DFT results

formula	space group	functional	result	measured
C15 TaBe2	-	PBEsol	mass density 9.74 g/cc; DOS at the Fermi level 0.56 per eV per atom	density = 8.95 g/cm³ (given as specific gravity)
K2PtCl6-type Rb2TeCl6	-	r2SCAN+rVV10 with independent particles and HSE06's gap	high-frequency dielectric constant ε∞ in the independent-particle approximation 3.99; Abbe's number 11.5; difference in optical absorption threshold between polarizations 0.00 eV; maximum theoretical power conversion efficiency (PCE) of a solar absorber layer 500 nm thick 1.3 %; linear absorption coefficient at a wavelength of 589 nm 0.00 per μm	-
ThCu2P2	P-3m1	HSE06	computed lowest direct bandgap 0.98 eV	-
SrMgRhH6	F-43m	linear response in PBEsol	dimensionless e-ph coupling constant 2.36	-
LaCu5PO	I4/mmm	r2SCAN+rVV10	mass density 7.39 g/cc; decomposition energy (negative if stable) 6 meV/atom; atomisation energy per atom 4.91 eV atom⁻¹; DOS at the Fermi level 0.21 per eV per atom	-
RbMoO3(IO3)	Pna21	r²SCAN	mass density 4.56 g/cc; decomposition energy (negative if stable) -10 meV/atom; atomisation energy per atom 4.24 eV atom⁻¹	-
Cs2CuScCl6	Fm-3m	HSE06	magnetic moment 0.00 μB per atom	-
HgF2·2H2O	C2/m	optB86b-vdW	mass density 4.97 g/cc; decomposition energy (negative if stable) 34 meV/atom	HgF2(H2O)2 (orthorhombic): density = 5.72 g/cm³